Simulation summary

Crystal, Case, Functional, Remark, "log10 kb (s⁻¹ per site, unit coverages) at 300 °C"
"Si3H8* → SiH3SiHSiH3* + H* on I-precovered, Si-terminated Mo3Si(110) (5.9 I/nm²)", surface cell area 1.35 nm², harmonic transition-state theory on optB88-vdW//rev-vdW-DF2, "the same calculation in rev-vdW-DF2 missed its lab check on clean surfaces' barriers; an adsorbate has partly split; the layer rearranges into a higher form than its reference, and a lower one may exist", 11.3
conversion of adsorbed H2O and adsorbed fluorine into adsorbed HF and adsorbed OH on Ir(100), -, harmonic transition-state theory on r2SCAN+rVV10//rev-vdW-DF2, the same calculation in rev-vdW-DF2 missed its lab check on barriers; a lower minimum than the products' lies just after the saddle, 12.3